Computed values

Within r2SCAN+rVV10, initially bare Rh(100), after adsorbing 10.5 O per nm² (1.15 nm² cell) (remark: a rebuilt layer, which a real surface needn't reach; from a provisional projection; its electronic state is in doubt) is found to have an initial mean ICOHP of intact Rh–Rh backbonds, surface Rh later bonded to 2 added O of -1.34 eV and an average back-bond ICOHP to Rh after surface modification (unbroken bonds, surface Rh with 2 added O) of -0.99 eV.